Computed values

triclinic PbMgSeS (space group P1, no. 1); HSE; lowest Γ-point phonon frequency excluding acoustic modes (imaginary reported as negative) 20.10 cm^-1
trigonal Hf2ScN3 (space group P-3m1, no. 164); PET-MAD-S 1.6 (machine-learned potential); lowest Γ-point phonon frequency excluding acoustic modes (imaginary reported as negative) 107.3 cm^-1
tetragonal AuCo2MnN (space group P4/mmm, no. 123); HSE; lowest Γ-point phonon frequency excluding acoustic modes (imaginary reported as negative) 140.5 cm^-1
orthorhombic WLuO4 (space group Cmmm, no. 65); MACE-MPA-0 (machine-learned potential); lowest Γ-point phonon frequency excluding acoustic modes (imaginary reported as negative) 83.68 cm^-1
NiAs-type barium oxide, -2.4% axial strain in the [1-100] direction; PET-OMat-S (machine-learned potential); lowest Γ-point phonon frequency excluding acoustic modes (imaginary reported as negative) 78.29 cm^-1
monoclinic Be2CdRbCsO4 (space group Cm, no. 8); MACE-MPA-0+D3(BJ) (machine-learned potential); lowest Γ-point phonon frequency excluding acoustic modes (imaginary reported as negative) 52.43 cm^-1
MgZrNi2 (space group Fm-3m), +1.5% shear strain between [001] and [110]; vdW-DF2; lowest Γ-point phonon frequency excluding acoustic modes (imaginary reported as negative) 111.5 cm^-1
Hf8Rh2AgAu (space group I4/mmm); r²SCAN; lowest Γ-point phonon frequency excluding acoustic modes (imaginary reported as negative) 56.09 cm^-1
SrO (space group P63/mmc), on the lattice of BaO; rigid-ion Morse (force field); lowest Γ-point phonon frequency excluding acoustic modes (imaginary reported as negative) 88.96 cm^-1
hexagonal Ca4N2ClI (space group P-6m2, no. 187), -3% axial strain in the [11-20] direction; HSE; lowest Γ-point phonon frequency excluding acoustic modes (imaginary reported as negative) 60.01 cm^-1
B4P3N (space group Imm2), +3% biaxial strain in the (010) plane; r2SCAN+rVV10; lowest Γ-point phonon frequency excluding acoustic modes (imaginary reported as negative) 99.74 cm^-1
Y2AgSi (space group Fm-3m); DFT-LDA; lowest Γ-point phonon frequency excluding acoustic modes (imaginary reported as negative) 94.58 cm^-1